Simulation summary

a perfect crystal of fcc Cu (T = 0 K, uniaxial strain along the (335) normal, lateral lattice fixed and shear held at zero, smallest cell, slip excluded) was studied in r²SCAN, where its average transverse stress at the maximum normal stress, tensile positive equals 11.4 GPa.